DFT results

With SCAN, we obtain for TiMo4 [R-3m] a computed Eg of 0.0 eV.